{"compound": "LuScPt2Bi2(11-20)", "space_group": "#160", "system": "4.7 Å thin film", "method": "r²SCAN", "E_vac − E_VBM [eV]": 3.73}
{"compound": "InAs", "system": "slab cut parallel to the (110) plane, approx. thickness 9 Å, Sb instead of the outermost As", "method": "HSEsol", "E_vac − E_VBM [eV]": 4.91}